The (11-20) surface of CaZnSbH (R-3m) (6.5 Å film) was studied in r2SCAN meta-GGA, where its theoretical band-gap energy equals 0.9 eV. The (010) surface of LuWO4 (P2/c) (5.5 Å film) was studied in r2SCAN meta-GGA, where its average distance from each atom to its closest neighbor equals 1.907 Å, its vertical distance between the film's topmost and bottommost nuclei equals 4.496 Å and its min. internuclear distance equals 1.823 Å. A neutral Pt-on-V antisite in a sheet of PtV2Te6 (27-atom cell) was studied in r2SCAN meta-GGA (remark: doubtful), where its WF equals 5.0 eV. A freestanding sheet of UNI (P4/nmm, #129) (1-layer slab) was studied in PET-OMat-S (machine-learned potential) (remark: doubtful: it includes the strain energy of another functional's geometry), where its enthalpy of formation equals -1.4 eV atom⁻¹. Within PET-OMat-S (machine-learned potential), SrCuCl4 (I4/mcm, #140) is found to have a V/N of 26 Å3/atom. Within r2SCAN meta-GGA, a neutral W-on-Mo antisite (site 4 of 4) in W2Mo4C5Si (P3m1) (48-atom cell) is found to have a DOS near EF (about ±0.4 eV) of 0.319 states/eV per atom. Within MACE-MPA-0 (machine-learned potential), Cs4Ta3BiO12 (Im-3m, #229) is found to have a V/N of 15 Å3/atom. Within WC, SrCaSnO4 (Cmcm, #63) is found to have a CBM effective mass of 0.35 m0. the Ca3Ni4In4 (001) surface (I-43m, #217) (d_slab = 7.7 Å) was studied in HSE06 hybrid DFT, where its DOS near EF (about ±0.2 eV) equals 0.462 states/eV per atom. Cs2KInBr4 (I4/mmm, #139) was studied in DFT (PBEsol) (remark: doubtful: the cell and its end members may not have kept one structure), where its mixing energy relative to K3InBr4 and Cs3InBr4 in the I4/mmm structure equals 23.97 meV per atom. ordered Ba0.5Ca1.5SrFeO6 (P-4, #81) was studied in r2SCAN meta-GGA (remark: doubtful), where its net spin moment equals 0.4 Bohr magnetons per atom. RuSn2 (I4/mcm, #140) was studied in HSE06 hybrid DFT, where its DOS near EF (about ±0.4 eV) equals 0.460 states/eV per atom, its GH equals 74.78 GPa, its isotropic Young's modulus in the Voigt–Reuss–Hill (VRH) scheme equals 190.7 GPa, its second-order elastic constant C11 equals 243.4 GPa, its second-order elastic constant C12 equals 102.0 GPa and its second-order elastic constant C13 equals 86.21 GPa.